First-principles data

At the r2SCAN+rVV10 level, a 5-atom Ti cluster on the bare, p(2×2)-reconstructed Si(100) surface with buckled dimers (lowest-energy structure found, unreacted with the surface) (remark: this method missed its lab check; an atom lies within the surface; the intact adatom is only metastable; a larger cell may hold a lower, longer shape; rests on an intact structure that is metastable against reacting with the surface; the flat form isn't level) shows a binding energy per atom against isolated adatoms (positive if bound) of -0.15 eV.
According to LAK on r2SCAN geometries, a Zn atom (bonded to 4 O; to 5 O without the defect; 3.34 Å from the defect) at an O vacancy holding two H (charge 0; as two H on metals; the missing O was bonded to 3 Ga; nearest metals Ga at 2.1 Å, Ga at 2.3 Å, Ga at 2.9 Å, Zn at 3.0 Å and Ga at 3.2 Å) in amorphous In-Ga-Zn oxide (In:Ga:Zn = 1:4:1) (remark: such values missed their lab check; a learned potential made the glass; includes a lasting rearrangement of the glass) has a quadrupole coupling C_Q of ⁶⁷Zn of -17.9 MHz.
At the r2SCAN+rVV10//rev-vdW-DF2 level, HCOOH(ads) → CHOH(ads) + O(ads) on Mo(321) at a (CH3)3CN precoverage of 3.0 nm⁻² (cell cross-section 1.67 nm^2) (remark: the same calculation in rev-vdW-DF2 missed its lab check on clean surfaces' barriers; the layer has a lower arrangement that the search missed; counts from the reactant's rearranged layer; the search may have missed a lower arrangement of the layer; any barrier to entering the layer is left out) shows an energy of the transition state relative to the gas-phase reactant of -1.36 eV.
According to ωB97M-V/SMD//B3LYP-D4, the aqueous cleavage of the Si-N bond of SiCl(OH)2-NHSiH3 (a cluster model of nitride with leftover Cl) by HO2⁻ (keeping its O-O bond) (1 M etchant, 3 more waters treated explicitly, associative channel) (remark: this method missed its lab check) has an electronic energy of the third intermediate relative to the separated reactants (adduct) of -63.2 kJ/mol, an electronic energy of the fourth transition state relative to the separated reactants (Si-N breaks) of -54.6 kJ/mol and an electronic energy of the product complex relative to the separated reactants of -94.0 kJ/mol.
At the r2SCAN ΔSCF on r2SCAN+rVV10 geometries level, a C atom (bonded to 2 C and N) of intact adsorbed aniline on clean a-Al2O3 slab (adsorbed at a surface density of 0.90 × 10¹⁴ per cm²) (remark: not checked against measurements; one small patch, and a learned potential made the glass) shows a core-level C 1s binding-energy shift (relative to C bonded to N and 2 C in gaseous aniline) of 0.81 eV, an initial-state part of the C 1s shift (relative to C bonded to N and 2 C in gaseous aniline) of 1.70 eV and a final-state (screening) part of the C 1s shift (relative to C bonded to N and 2 C in gaseous aniline) of -0.89 eV.
According to r2SCAN+rVV10, an adsorbed Ti 5-mer on clean rutile-type TiO2(110) (most stable isomer lying flat on the surface) (remark: depends on the slab's thickness) has a shortest Ti-Ti distance within the cluster of 2.49 Å, a shortest distance to a surface O atom of 1.89 Å, a net Bader charge on the cluster of 5.36 e, a net Hirshfeld spin moment on the cluster of 3.7 μB and an adhesion energy against the free cluster frozen in this shape (positive if bound) of 17.48 eV.
According to RPBE//rev-vdW-DF2, SiH2I2* dissociation to SiHI2* and H* on the Co/Si-terminated CoSi(100) surface at a preadsorbed CO coverage of 3.4 nm⁻² (cell cross-section 1.17 nm^2) (remark: the clean surface's value is doubtful) has an energy of the transition state less that on the clean surface, both relative to the gas of -0.27 eV.
At the r2SCAN+rVV10 level, a Cl atom (bonded to Si, and to Hf of the surface; Cl-Si 2.37 Å, Cl-surface Hf 2.70 Å; one of 2 alike) of intact adsorbed Si2Cl6 on bare monoclinic HfO2(-111) (coverage 0.76 per nm²) (remark: at best metastable, as a reacted form is lower) shows a height above the adsorbate-free surface's top heavy atom of 1.7 Å.
According to LAK on r2SCAN geometries, an In atom (bonded to 6 O; 3.62 Å from the defect) at interstitial H (charge -1; as a hydroxyl; nearest metals In at 2.6 Å, In at 2.7 Å, In at 2.7 Å, In at 2.7 Å and In at 2.9 Å) in a-In2O3 (remark: such values missed their lab check, which had only other elements; a learned potential made the glass; it may ionize in a larger cell; metals trap two of the electrons, and in HSE06 such forms are almost never as stable as charge +1) has a quadrupole coupling C_Q of ¹¹⁵In of -317 MHz.
At the ωB97X-D3(BJ) level, an intermediate of the gas-phase oxidative addition NbHCp2 + SiH4 → NbH2(SiH3)Cp2 (triplet, with both the old and the new bonds) shows an entropy at 298 K and 1 bar relative to the separated reactants of -137.7 J/(mol K), a H-Si distance (additional bond between the two reactants) of 1.73 Å, a H-Si Mayer bond order (additional bond between the two reactants) of 0.42, a total Hirshfeld charge on the first reactant's atoms of 0.19 e and a net spin population on the first reactant's atoms of 1.84.
At the RPBE//rev-vdW-DF2 level, the dissociation of adsorbed Si3H8 into adsorbed SiH3SiHSiH3 and adsorbed H on the Si-terminated (011) surface of IrSi (b < a < c setting) precovered with 5.1 F per nm² (cell cross-section 1.57 nm^2) (remark: the saddle is mainly another motion than the bond's breaking; the clean surface's value is doubtful) shows an energy of the transition state less that on the clean surface, both relative to the gas of 0.04 eV.
At the ωB97M-V//PBE0-D3(BJ) level, the gas-phase reaction Cu(hfac)(CNMe) → Cu(hfac) + CNMe (CNMe: methyl isocyanide, hfac: hexafluoroacetylacetonato) (remark: this method missed its lab check) shows a Gibbs energy of reaction at 700 K and 1 bar of 72 kJ/mol.
According to PBE0-D4//rev-vdW-DF2, solid Al2(C6H14NO)2(Me)4 (C6H14NO has SMILES CC(C)N([O-])C(C)C) (P-1 phase, molecular solid, 1 formula unit in each primitive cell) (remark: the same calculation in rev-vdW-DF2 missed its lab check on differences between like compounds; melting and decomposition are ignored; this method overstates metal-organics' vapor pressures, on average over tenfold; a very soft mode may overstate the entropy and pressure) has a log10 of the vapor pressure in Pa (25 °C) of -0.3, a log10 of the vapor pressure in Pa (125 °C) of 4.2, a log10 of the vapor pressure in Pa (175 °C) of 5.7, a log10 of the vapor pressure in Pa (225 °C) of 6.8 and a sublimation temperature at a vapor pressure of 1 Torr of 344 K.
At the RPBE//r2SCAN+rVV10 level, the etch step *Ta + *Cl → TaCl(g) (the Ta is an adatom, and takes Cl from the terrace) on Ta(110) with 0.8 Cl per nm² on its terrace (1.23 nm² cell) (remark: not checked against measurements; a higher saddle may lie on the way) shows an activation barrier of 0.60 eV and a reverse barrier (from the adsorbed products) of 0.32 eV.
At the TASK on r2SCAN geometries level, InSb (space group F-43m) doped with 9.0×10²⁰ cm⁻³ Si occupying 6.25% of the In sublattice (neutral dopant repeated periodically, cell clamped at the dopant-free r2SCAN+rVV10 lattice, SO coupling ignored) (remark: the same calculation in HSE06 missed its lab check) shows a rise of the absorption edge (undoped host with as many electrons in rigid bands) of 1.219 eV, an optical effective mass (undoped host with as many electrons in rigid bands) of 0.215 m_e and a unscreened plasma energy (undoped host with as many electrons in rigid bands) of 2.40 eV.
At the rev-vdW-DF2 level, oxygen adatom on CH3-precovered ruthenium (0001) (5.9 × 10¹⁴ CH3 per cm²) (cell cross-section 1.02 nm^2) shows a net Bader charge on the adsorbate of -0.88 e, a work function change on adsorption of 0.37 eV and a highest harmonic wavenumber of the adsorbate of 466 cm-1.